With TASK, we obtain for an As dangling bond (backed by one Al, one Ga and one In) with O in place of the As near the interface of Al2O3 on As-terminated In0.5Ga0.5As(001) (0.8 Å into In0.5Ga0.5As from its As-terminated (001) underside, which forms interface 2 with Al2O3) (remark: one site in one model; the same calculation in HSE06 missed its lab check) a defect transition level (0/-2) above EV of In0.5Ga0.5As of 0.25 eV.